Calculated properties

Within r2SCAN, an In atom (neighbours O at 2.06, 2.08 and 2.08 Å; nearest metal Zn at 3.07 Å; 1.89 Å from the defect) with the most spin in its sphere at an O vacancy with one H 3.6 Å away (charge 0; as H on metal; the missing O was bonded to 2 In and 2 Zn; the metals nearest to the vacant site are In at 1.9 Å, In at 2.2 Å, Zn at 2.3 Å, Zn at 2.5 Å and In at 3.5 Å) in amorphous In-Ga-Zn oxide (In:Ga:Zn = 1:1:4) (remark: a learned potential made the glass; it may ionize in a larger cell; this form is never the stable one in HSE06) is found to have an atomic s spin population ρs in the PAW sphere of 0.076 electrons, a p-orbital spin population in the atom's PAW sphere of 0.068 electrons and a spin-up minus spin-down d occupation in the atom's PAW sphere of 0.011 electrons.
One impact of a neutral 50 eV Xe atom on bare silicon (100) with p(2×2) dimer buckling (incident along the normal, aimed at a point 0.1 Å from the highest Si atom, on a line that passes 0.10 Å from Si at the top and 1.82 Å from Si 1.4 Å below the top, slab at 0 K, depths below the host's highest atom, negative above it) was studied in r2SCAN molecular dynamics (remark: the slab is thin for this impact; one trajectory, not a mean), where its projectile depth at 1.3 fs equals -4.14 Å, its projectile depth at 8.9 fs equals -3.49 Å, its projectile depth at 16.5 fs equals -2.84 Å, its projectile depth at 24.2 fs equals -2.19 Å, its projectile depth at 32.2 fs equals -1.55 Å and its projectile depth at 34 fs equals -1.42 Å.
Within r2SCAN on PBEsol geometries, randomly distributed substitutional W on Ni sites in cubic nickel disilicide (Fm-3m, No. 225) (5.8 per 100 lattice sites, or 17% of the Ni sites) is found to have a g(EF), electronic density of states per atom at the Fermi level of 0.21 states/(eV atom).
Ag on Si's site in 3C-SiC (F-43m) (3C polytype, charge -1, spin 1, about C3v symmetry, nucleus: Si with 4 C at 1.81 to 1.90 Å, 3.8 Å from the atom with the most spin, mean of 3 alike) was studied in PBEsol on HSE06 geometries, where its integrated spin magnetization in the atom's Voronoi volume equals 0.010 electrons.
Within PBEsol, the band of the symmetric C-H stretch of CH2 bonded to C and Zn (mixed with the antisymmetric C-H stretch of CH3 bonded to C; one mode per cell) at the reacting site after the step ZnEt2 → ZnEt* + Et* on bare Rh(111) surface (1.0 nm² cell) (remark: such values missed their lab check in r2SCAN+rVV10; the product may have lower forms) is found to have a wave number (harmonic) of 2953 cm-1.
Si_Ge in a puckered GeSe single layer without substrate was studied in HSE06 (remark: a lower bound, as the guest's own compounds aren't counted; not checked against measurements), where its formation energy in charge state 0, Ge-rich conditions, with Si in equilibrium with diamond-structure Si equals 0.49 eV and its formation energy in charge state 0, Se-rich conditions, with Si in equilibrium with diamond-structure Si equals 0.13 eV.
The recoil ejection of CuCl from the surface of initially bare Cu(100), then modified (added Cl: 1.0 per nm²) (kick along the outward normal to the group CuCl as a whole with ligands that it shared with its neighbours, which has 8 Cu-Cu and 3 Cl-Cu bonds to the surface and whose Cu lies 1.67 Å below the highest atom, 1.01 nm² cell at 0 K, one trajectory after a recoil of 5.193 eV) was studied in r2SCAN molecular dynamics, where its magnetization integrated over the atomic spheres of the CuCl at 186.65 fs equals 0.00 μ_B.
Within ωB97M-V/SMD//B3LYP-D4, the second intermediate in Si–N bond cleavage of SiF3-N(CH3)2 (SiCN cluster model) by H3PO4 in water (3 further explicit waters, etchant at 1 mol/L, associative path; at this point: adduct) is found to have a Si-N Wiberg bond order (bond to the leaving group) of 0.45, an IAO atomic charge at the Si centre of 1.92 e and an intrinsic atomic orbital (IAO) charge of the departing nitrogen of -0.48 e.